Compound	Space group	System	Functional	Remark	Result
trigonal SrZn<sub>2</sub>As<sub>2</sub>(0001)/cubic PbF<sub>2</sub>(111) stack	-	-	r2SCAN+rVV10	-	W<sub>sep</sub> 0.885 J m-2; shortest interatomic distance across the interface 2.09 Å; interface dipole 0.820 eV
cubic GaP(110) contacted by tetragonal TiAl<sub>3</sub>(112)	-	-	r2SCAN+rVV10 with HSE06 band edges	this method failed a lab check: a barrier's change between two metals on one substrate	electron Schottky barrier 1.12 eV; hole Schottky barrier 1.09 eV
RuAl(110) on AlF3(11−20) (rhombohedral trifluoride structure)	-	-	r2SCAN+rVV10	this method failed a lab check: a work of adhesion's change between two substrates	W<sub>sep</sub> 0.360 J m-2; work of adhesion (lesser of the work of separation and twice the metal surface energy) 0.359 J m-2; Young–Dupré contact angle 150 °
LaOCl/ZrS<sub>3</sub> vdW heterojunction	-	-	HSE06 with r2SCAN's spin-orbit shift	-	computed energy gap of ZrS<sub>3</sub> 2.01 eV; computed energy gap of LaOCl 5.90 eV
PtSeS/InSe vdW heterojunction	-	-	r2SCAN+rVV10 with HSE06 band edges	this method failed a lab check: barrier for holes	valence band lineup (InSe measured from PtSeS) 0.221 eV
cubic Yb(100)/cubic BaO(100) stack	-	-	r2SCAN+rVV10	-	shortest interatomic distance across the interface 2.22 Å; interface dipole 1.84 eV
Ni(001) on GeO2(0001) (quartz structure)	-	-	r2SCAN+rVV10 with HSE06 band edges	-	electron Schottky barrier 1.70 eV
tetragonal Ta<sub>2</sub>B(211)/cubic VH<sub>2</sub>(110) stack, coincidence cell 2	-	-	r2SCAN+rVV10	-	W<sub>sep</sub> 3.84 J m-2; shortest interatomic distance across the interface 1.90 Å; contact potential difference (CPD) 0.695 eV
P21/m TiS3(001) on P4/nmm LaCuOSe(102)	-	-	r2SCAN+rVV10 with HSE06 band edges	-	valence band lineup (TiS<sub>3</sub> measured from LaCuOSe) -0.305 eV; conduction band lineup (TiS<sub>3</sub> measured from LaCuOSe) -1.84 eV
cubic HfRu(110)/B3 AlSb(110) stack	-	-	r2SCAN+rVV10	-	shortest interatomic distance across the interface 2.44 Å; interface dipole 0.201 eV
R-3c InF3(0001) on R-3c IrF3(0001)	-	-	r2SCAN+rVV10 with HSE06 band edges	-	valence band lineup (InF<sub>3</sub> measured from IrF<sub>3</sub>) -4.20 eV; conduction band lineup (InF<sub>3</sub> measured from IrF<sub>3</sub>) -0.992 eV
F-43m AlAs(110) on Cm AlGa3N4(010) [wurtzite (11-20)]	-	-	r2SCAN+rVV10	-	W<sub>sep</sub> 1.32 J m-2; shortest interatomic distance across the interface 1.87 Å; interface dipole 0.114 eV
cubic TmMg(100)/fcc Cu(111) stack, coincidence cell 3	-	-	r2SCAN+rVV10	-	W<sub>sep</sub> 3.01 J m-2; shortest interatomic distance across the interface 2.58 Å; contact potential difference (CPD) -1.78 eV
monoclinic As<sub>2</sub>Se<sub>3</sub>(010)/ferroelectric orthorhombic HfO<sub>2</sub>(110) stack	-	-	r2SCAN+rVV10	-	W<sub>sep</sub> 0.510 J m-2; shortest interatomic distance across the interface 2.57 Å; interface dipole -0.186 eV
P21/c MoO2(10-1) on F-43m AlSb(110)	-	-	r2SCAN+rVV10	-	shortest interatomic distance across the interface 1.73 Å; interface dipole 0.309 eV
Sc2Fe3Si	P63/mmc	(10-13) surface	r2SCAN meta-GGA	-	E<sub>surf</sub> 2.07 J m-2
tetragonal TaMoN(001)/hexagonal Mg(10-11) stack	-	-	r2SCAN+rVV10	-	W<sub>sep</sub> 1.66 J m-2; shortest interatomic distance across the interface 2.17 Å; contact potential difference (CPD) -1.16 eV
Cr(110) bonded to polar orthorhombic hafnia-type ZrO<sub>2</sub>(100)	-	-	r2SCAN+rVV10 with HSE06 band edges	-	electron Schottky barrier 1.28 eV
face-centered cubic Pd(111)/orthorhombic Ba<sub>2</sub>ZnSb<sub>2</sub>(010) stack	-	-	r2SCAN+rVV10	this method failed a lab check: work of separation	W<sub>sep</sub> 2.05 J m-2
cubic PbTiO<sub>3</sub>(100)/tetragonal Cu<sub>2</sub>ZnSnSe<sub>4</sub>(100) stack	-	-	r2SCAN+rVV10	-	W<sub>sep</sub> 0.344 J m-2; shortest interatomic distance across the interface 2.82 Å; interface dipole 0.834 eV
V<sub>3</sub>Pd on a-HfO<sub>2</sub>	-	-	r2SCAN meta-GGA	a learned potential made the glass	work function of the separated electrode 3.92 eV; unrelaxed work of separation 2.75 J m-2
a-Al<sub>0.8</sub>B<sub>0.2</sub>O<sub>0.6</sub>N<sub>0.6</sub>/GaN insulator-semiconductor interface	-	-	r2SCAN meta-GGA	a learned potential made the glass	insulator density 2.78 g/cc; ion-clamped dielectric constant of the insulator 3.29
H-phase Ti<sub>2</sub>AlN(0001)/high-temperature BaSiO<sub>3</sub>(001) stack	-	-	r2SCAN+rVV10	this method failed a lab check: work of separation	W<sub>sep</sub> 0.969 J m-2
orthorhombic Cs<sub>2</sub>Se<sub>3</sub>(010)/rhombohedral CuAlO<sub>2</sub>(01-12) stack	-	-	r2SCAN+rVV10	-	W<sub>sep</sub> 0.469 J m-2; shortest interatomic distance across the interface 2.69 Å; interface dipole -2.52 eV